Calculated properties

Crystal	Symmetry	System	Method	Remark	Result
Cs3WO3F3	R3	-	MGGAC	doubtful	electron band mass 4.06 mₑ
Hg5SSeTe3	No. 160	ε_[0001] = -1%, uniaxial	SevenNet-l3i5 (machine-learned potential)	-	E_strained − E_unstrained 0.506 meV atom⁻¹; stress along the uniaxial loading direction (positive for tension) -0.478 GPa